We ran HSE06 on r²SCAN geometries on an O atom (neighbours Ga at 1.82 Å (which has 3 O), In at 2.12 Å (5 O), In at 2.43 Å (6 O); 3.49 Å from the defect) at an O vacancy holding one H (charge 0; as H on metal; the missing O was bonded to 2 In, 1 Ga and 1 Zn; nearest metals Zn at 1.9 Å, Ga at 1.9 Å, In at 2.0 Å, In at 2.4 Å and Zn at 3.2 Å) in a-InGaZnO$_{4}$ (cooling rate 3 K/ps) (remark: not checked against measurements; a learned potential made the glass; it may ionize in a larger cell; this form is never the stable one in HSE06) and found that its isotropic ¹⁷O hyperfine coupling is -40.0 MHz, its principal ¹⁷O hyperfine value (smallest in size) is -23.6 MHz, its principal ¹⁷O hyperfine value (middle in size) is -24.9 MHz and its principal ¹⁷O hyperfine value (largest in size) is -71.5 MHz.